DFT results

At the r2SCAN level, N-doped 3C-SiC (F-43m, 4.5×10²⁰ cm⁻³, 0.926% of C sites substituted) (periodic dopants in the neutral charge state, lattice vectors of the r2SCAN-relaxed undoped host, spin-orbit effects omitted) (remark: the same calculation in HSE06 missed its lab check) shows a calculated Eg(doped) − Eg(undoped), taken between host-like band edges of -0.009 eV. At the TASK on r²SCAN geometries level, In-doped 4H-SiC (P6₃mc, 1.0×10²¹ cm⁻³, 2.08% of Si sites substituted) (periodically repeated neutral dopants, h site coordinated by 4 C, r2SCAN lattice constants of the pristine host, site symmetry 3m, no SOC) (remark: the same calculation in HSE06 missed its lab check; another form is close in energy, and other methods may prefer it) shows a calculated Eg(doped) − Eg(undoped), taken between host-like band edges of -0.041 eV. According to TASK on r²SCAN geometries, 4H-SiC (P63mc) with B on 2.08% of the Si sites (1.0×10²¹ cm⁻³) (periodic array of neutral dopants, site beside 4 C (hexagonal), at the undoped r2SCAN lattice, site symmetry 3m, no spin-orbit coupling) (remark: the same calculation in HSE06 missed its lab check; another form is close in energy, and other methods may prefer it) has a calculated Eg(doped) − Eg(undoped), taken between host-like band edges of -0.032 eV. At the TASK on r²SCAN geometries level, heavily scandium-doped InAs (F-43m, 1.1×10²¹ dopant atoms/cm³ on 6.25% of the indium sites) (neutral dopant repeated periodically, cell clamped at the dopant-free r2SCAN+rVV10 lattice, SO coupling ignored) (remark: the same calculation in HSE06 missed its lab check) shows a calculated Eg(doped) − Eg(undoped), taken between host-like band edges of 0.382 eV.